Q: What does DFT (r2SCAN) give for the (10-12) facet of C3SiTa4 [P6_3/mmc, #194]?
A: The surface energy γ is 2.3 J/m2.

Task: estimate the r2SCAN+rVV10 result for the (100) surface of Zn5In4As4Te5 [Imm2].
Answer: surface energy γ 0.6 J/m2